Simulation summary

Within PBE0-D3(BJ)//ωB97X-D3(BJ), the gas-phase ion-pair formation e⁻ + W(CO)4(OH2) → W(CO)4⁻ + H2O⁺ + e⁻ (remark: not checked against measurements) is found to have a thermochemical threshold energy at 0 K of 11.51 eV.
Within ωB97M-V/SMD//B3LYP-D4, the aqueous SiF2O(SiH2O) + HF ring-opening reaction (Si–O scission at SiF2-O, cluster model of strained SiO2) (3 extra explicit H2O, [etchant] = 1 M, associative pathway) (remark: this method missed its lab check; rough, as its top isn't a saddle) is found to have a Gibbs energy barrier at 25 °C (largest rise from the reactants or any minimum reached first) of 33.0 kJ/mol, a log10 of the Eyring rate per bond in s⁻¹ (25 °C, 1 mol/L of etchant) of 7.0 and a log10 of the second-order Eyring rate constant per bond in L mol⁻¹ s⁻¹ (25 °C, dilute limit) of 7.0.
Within rev-vdW-DF2//r²SCAN+rVV10, the reaction N-H* + GeCl4 → N-GeCl3* + HCl on amorphous Si3N4 with 4.3 NH2 and 4.3 NH per 100 Å² of surface (surface cell area 1.16 nm²) (remark: not checked against measurements; its edge-sharing tetrahedra may be unusually reactive; one patch of a glass that a learned potential made; the adsorbed by-product has given its proton to another atom; the slab has a lower form) is found to have a reaction energy (from the separated reactants to the adsorbed products) of -0.37 eV and a desorption energy of the gaseous product of 0.34 eV.
Within DD-PBE0 on HSE06 geometries, a Si atom occupying a Hf lattice site neighboring a N interstitial in baddeleyite-type hafnium oxide (charge 0, spin 1/2, about C1 symmetry, nucleus: Hf with 7 O at 2.03 to 2.36 Å and 1 N at 2.77 Å, 2.77 Å from the atom with the most spin) (remark: this charge is never the stable one; the isotropic part lacks core polarization) is found to have an isotropic ¹⁷⁷Hf hyperfine coupling a of 23.0 MHz and an axial ¹⁷⁷Hf hyperfine coupling b (A∥ = a + 2b) of 2.68 MHz.
Within RPBE//r²SCAN+rVV10, H-terminated Ge(111) (one H per top Ge atom) with 4.8 H per nm² replaced by I (1.25 nm² supercell) (remark: r2SCAN+rVV10 missed its lab check on level shifts) is found to have a shift of the vacuum level from the unmodified surface (against the potential deep in the slab) of 0.67 eV.
The Ni self-interstitial in Al3Ni5 (Cmmm, No. 65) (in the setting with a < b) was studied in PBEsol + transition-state theory with r²SCAN vibrations (remark: the same calculation in r2SCAN missed its lab check on diffusion in compounds), where its log10 of the defect's own diffusion coefficient in cm²/s at 300 °C (along a) equals -6.3.
The reaction ZrBr3* + F* + HBr(g) → ZrBr4* + HF(g) at a top Zr atom (originally bonded to 6 F) on (100)-oriented β-ZrF4 surface (1.54 nm² supercell) was studied in HSE06-D3(BJ)//r²SCAN+rVV10 (remark: not checked against measurements; a state may be metastable), where its reaction energy of the ligand's uptake equals 0.83 eV.
Within transition-state theory on HSE06-D3(BJ)//r²SCAN+rVV10, the reaction H* + H* → H2(g) (recombinative desorption) at neighbouring atoms of two dimers in one row (Si-H and Si-H) on H-covered Si(001)-2×1, strained by −3.0% in its plane (2.22 nm² cell) (remark: r2SCAN+rVV10 missed its lab check on barriers) is found to have a log10 of the rate constant of crossing the barrier in s⁻¹ (400 °C) of -2.7, a log10 of the rate constant of crossing the barrier in s⁻¹ (600 °C) of 1.2, a log10 of the rate constant of crossing the barrier in s⁻¹ (800 °C) of 3.7 and a log10 of the rate constant of crossing the barrier in s⁻¹ (1000 °C) of 5.4.
Within PW6B95-D3(BJ)//ωB97X-D3(BJ), the gas-phase silylation Co(acac)2 + SiH4 → Co(SiH3)(acac) + Hacac (Hacac: acetylacetone (enol), acac: acetylacetonate) (remark: not checked against measurements) is found to have a reaction enthalpy at 298 K of 173.1 kJ/mol.
An O atom (neighbours Zn at 1.91 Å (which has 5 O), Zn at 2.03 Å (3 O), In at 2.09 Å (5 O), Zn at 2.36 Å (5 O); 2.6 Å from the defect) at interstitial H (charge -1; as H on metal; nearest metals Zn at 1.6 Å, In at 1.8 Å, Zn at 3.0 Å, Ga at 3.2 Å and In at 3.3 Å) in amorphous InGaZnO4 quenched at 270 K/ps was studied in LAK on r²SCAN geometries (remark: such values missed their lab check; a learned potential made the glass; usually not the lowest form at this charge; includes a lasting rearrangement of the glass), where its quadrupole coupling C_Q of ¹⁷O equals 3.65 MHz and its field-gradient asymmetry η equals 0.49.
the elementary step MoO(OH)I2* + H* → MoOI2* + H2O* on Mo(321) was studied in r²SCAN+rVV10//rev-vdW-DF2 (remark: the same calculation in rev-vdW-DF2 missed its lab check; a bond is so stretched that an adsorbate may be little more than its pieces; the path may rise further; the barrier may be far too high, as the path may not begin at the reactant's lowest pose; only an estimate, as no saddle converged), where its activation barrier from the separately adsorbed reactants equals 2.09 eV.
A Cr atom occupying a Mg lattice site in normal spinel magnesium aluminate was studied in DD-RSH-CAM, where its distance from the Cr atom to its nearest neighbour, O (charge +1) equals 1.88 Å, its displacement of the Cr atom from the lattice site (charge +1) equals 0.03 Å, its distance from the Cr atom to its nearest neighbour, O (charge 0) equals 1.99 Å, its displacement of the Cr atom from the lattice site (charge 0) equals 0.01 Å, its distance from the Cr atom to its nearest neighbour, O (charge -1) equals 2.09 Å and its displacement of the Cr atom from the lattice site (charge -1) equals 0.01 Å.